Calculated properties

With a mean-field microkinetic model on rev-vdW-DF2 (worse than guessing on published processes), we obtain for thermal atomic layer deposition of rhodium from [Rh(acac)(cod)] and N2O on the Rh(111) surface (doses: 10 Pa for 2 s then 100 Pa for 10 s, with 5 s purges, acac: acetylacetonate, cod: 1,5-cyclooctadiene) (remark: this model missed its lab check; the model has no sink for the precursor's carbon, so any that stays limits growth; no growth of Rh, with solid C favoured; that may be false, as this functional puts deposition too far uphill) a net GPC (Rh, 100 °C) of 0.00 atoms/nm².